With HSE06, we obtain for the (100) surface of Cs2CuAuI6 [I4/mmm] (8.1 Å film) a surface energy of 0.06 J/m².

Calculations on a neutral Zn-on-Cd antisite (Zn<sub>Cd</sub>) (site 2 of 4) in monoclinic Cd<sub>4</sub>ZnSTe<sub>4</sub> [Cm] (30-atom host supercell, chemical potentials taken from the elemental phases) with HSE06 (remark: doubtful: it includes the strain energy of another functional's geometry) yield a formation energy of -0.08 eV.

With vdW-DF-cx, we obtain for Sb on the Te site (Sb<sub>Te</sub>) (site 1 of 4) in trigonal HfTiSe<sub>2</sub>Te<sub>2</sub> [P3m1] (sublattice concentration 1/12) a density of states within about 0.4 eV of the Fermi level of 0.414 states/eV per atom.

With LDA, we obtain for the neutral Li vacancy (V<sub>Li</sub>) (6-fold site) in rhombohedral NaLi<sub>4</sub>NBr<sub>2</sub> [R-3m] (32-atom supercell) a net spin moment of the cell of 1 μB and a largest spin moment on one atom of 0.152 μB.

With r2SCAN, we obtain for the (001) surface of orthorhombic Hf<sub>2</sub>Au<sub>8</sub>Zn [Immm] (thickness t = 19.0 Å) a work function of 4.25 eV.

Calculations on Mn on the Fe site (Mn<sub>Fe</sub>) in rhombohedral Ca<sub>2</sub>LaFeO<sub>6</sub> [R-3] (sublattice concentration 1/4) with r2SCAN (remark: not the ground state) yield a largest spin moment on one atom of 2.564 μB.

With LDA, we obtain for the (110) surface of tetragonal Pt<sub>4</sub>Ni [I4/m] (thickness t = 8.6 Å) a density of states within about 0.2 eV of the Fermi level of 1.976 states/eV per atom, a spin polarisation near the Fermi level of -14.74 % and a largest spin moment on one atom of 0.591 μB.

With r2SCAN, we obtain for a neutral Hf vacancy in HfIn2 [P4/mmm] (24-atom cell) a mean outward shift of the defect site's first shell of neighbours of -0.034 Å and a largest shift of a host atom of 0.035 Å.

Calculations on the (010) surface of monoclinic BaScAuSe<sub>3</sub> [P2<sub>1</sub>/m] (thickness t = 6.1 Å) with PET-MAD-S 1.6 (machine-learned potential) yield a surface energy of 0.66 J/m².

Calculations on the (0001) surface of hexagonal MoPt<sub>3</sub>Ni<sub>3</sub> [P6<sub>3</sub>/m] (thickness t = 6.4 Å) with r2SCAN yield a density of states within about 0.2 eV of the Fermi level of 0.929 states/eV per atom.

With HSE06, we obtain for the (001) surface of cubic MnGa<sub>12</sub> [Im-3] (thickness t = 7.5 Å) a work function of 4.17 eV.

Calculations on Zr on the Ti site (Zr<sub>Ti</sub>) (site 1 of 5) in tetragonal Ti<sub>5</sub>Ta<sub>3</sub>N<sub>4</sub> [P4mm] (sublattice concentration 1/20) with PBEsol yield a substitution energy of 0.60 eV.

Calculations on I on the Se site (I<sub>Se</sub>) (site 2 of 4) in trigonal HfZrSn<sub>2</sub>Se<sub>8</sub> [P-3m1] (sublattice concentration 1/24) with vdW-DF2 (remark: doubtful) yield a net spin moment of the cell of 0.185 μB and a largest spin moment on one atom of 0.018 μB.

Calculations on Ag on the Zn site (Ag<sub>Zn</sub>) in hexagonal Au<sub>3</sub>Zn [P-6m2] (sublattice concentration 1/9) with PBEsol (remark: doubtful) yield a density of states within about 0.4 eV of the Fermi level of 0.382 states/eV per atom.

Calculations on Sr2Pd [I4/mcm] with PET-MAD-S 1.6 (machine-learned potential) yield an elastic constant C44 of 6.37 GPa, a Poisson's ratio (Hill average) of 0.316, a longitudinal speed of sound in a polycrystal of 3.126 km/s, a transverse speed of sound in a polycrystal of 1.622 km/s and an elastic Debye temperature of 167.8 K.

Calculations on tetragonal HfTiIr<sub>4</sub>Zn<sub>2</sub> [P4/mmm] with OFR2 (remark: doubtful: the average over energy may be far from the value at the Fermi level itself, and can even change the other way) yield a density of states within about 0.4 eV of the Fermi level of 0.212 states/eV per atom.

Calculations on the (100) surface of orthorhombic HfNiSi<sub>3</sub> [Cmmm] (thickness t = 5.8 Å) with vdW-DF2 yield a density of states within about 0.2 eV of the Fermi level of 0.519 states/eV per atom.

With r2SCAN, we obtain for neutral Li in an interstitial position (Li<sub>i</sub>) in tetragonal Y<sub>4</sub>ScP<sub>5</sub> [I4/m] (30-atom supercell) a density of states within about 0.4 eV of the Fermi level of 0.117 states/eV per atom.

With r2SCAN, we obtain for tetragonal BeZnSiGeAs<sub>4</sub> [I-4] a bulk modulus of 78 GPa.

With r2SCAN, we obtain for tetragonal VNi<sub>4</sub>Si<sub>3</sub> [P4/mmm] a density of states within about 0.4 eV of the Fermi level of 0.590 states/eV per atom.

With r²SCAN+D3(BJ), we obtain for the (11-20) surface of trigonal KLiRhF<sub>6</sub> [P312] (thickness t = 10.5 Å) a largest spin moment on one atom of 0.627 μB.

Calculations on tetragonal Y<sub>4</sub>Al<sub>2</sub>O [I4/mmm] with r2SCAN yield a lattice constant a of 4.583 Å, a lattice constant c of 16.07 Å, a density of 4.187 g/cm³, a mean distance to the nearest neighbour of 2.654 Å and a shortest distance between two atoms of 2.291 Å.

Calculations on the (010) surface of monoclinic ScAgF<sub>4</sub> [P2<sub>1</sub>/c] (thickness t = 10.3 Å) with MS-PBEl yield an ionization potential of 6.34 eV.

With BEEF-vdW, we obtain for the neutral Ta vacancy (V<sub>Ta</sub>) in tetragonal MgTaRh<sub>2</sub> [I4/mmm] (32-atom host supercell, chemical potentials taken from the elemental phases) (remark: doubtful: it includes the strain energy of another functional's geometry) a formation energy of 1.77 eV.

Calculations on orthorhombic BaInAgSSe<sub>2</sub> [Cmcm] with MACE-MPA-0 (machine-learned potential) yield a volume of 26.0 Å³ per atom.

Calculations on a film with its surfaces parallel to the (001) planes of sodium monophosphide (NaP) (thickness of about 10 Å, with substitution of the outermost Na by K) with HSEsol yield an ionization potential of 1.97 eV.

Calculations on Bi on the Mg site (Bi<sub>Mg</sub>) in tetragonal MgZnSn<sub>2</sub>As<sub>4</sub> [I-4] (sublattice concentration 1/5) with MS0 (remark: doubtful: it includes the strain energy of another functional's geometry) yield a substitution energy of 3.00 eV.

Calculations on the (010) surface of orthorhombic CsRb<sub>4</sub>Br<sub>5</sub> [Immm] (thickness t = 10.4 Å) with LDA (remark: doubtful: it includes the strain energy of another functional's geometry) yield a surface energy of 0.15 J/m².

Calculations on Si on the Al site (Si<sub>Al</sub>) (site 6 of 6) in trigonal PtNiCu<sub>2</sub>Al<sub>6</sub> [P3m1] (sublattice concentration 1/24) with HSE06 yield a substitution energy of 0.94 eV.

Calculations on Sn on the Mg site (Sn<sub>Mg</sub>) (next to 4 In and 8 Mg) in tetragonal Mg<sub>6</sub>InAl [P4/mmm] (sublattice concentration 1/24) with PBEsol yield a substitution energy of -0.13 eV.

Calculations on a film with its surfaces parallel to the (10-10) planes of MgSc<sub>3</sub>In<sub>2</sub> (~9 Å thick ({211} of the parent cubic lattice), outermost In replaced by Al) with HSE06 yield a density of states within about 0.2 eV of the Fermi level of 0.727 states/eV per atom.

Calculations on Sb substituting for Sn in SnGeSi4 [I-4m2] (1 in 5) with HSE06 (remark: doubtful: it includes the strain energy of another functional's geometry) yield a substitution energy of 0.73 eV.